Computed values

| Crystal | Symmetry | System | Method | Remark | Result |
|---|---|---|---|---|---|
| vacancy-ordered double perovskite Cs2PtCl6 | - | uniaxially strained by +0.8% along [110] | GLLB-SC | doubtful | electron band mass 1.03 m0 |
| Sc2S2Te | Immm | - | PBEsol | - | electron band mass 0.51 m0 |
| Hg2Sn2AsSb3 | C2 | - | PET-OMAD-S (machine-learned potential) | - | E_f 0.04 eV/atom |
| BaPbRhGe2 | I4mm | - | LDA (VWN) | - | density of states within about 0.2 eV of the Fermi energy 0.390 states/eV per atom |